Computed values

formula	space group	system	theory	remark	energy relative to the Cm order [meV/atom]
Ge2Bi2Te5	P1	P1 ordering, 56% unlike pairs	LAK	doubtful: it includes the strain energy of another functional's geometry	1.922
Ni2Pd2Au3In2 intermetallic	P-1	P-1 ordering, 43% unlike pairs	HSEsol+SOC	doubtful: it includes the strain energy of another functional's geometry	-21.58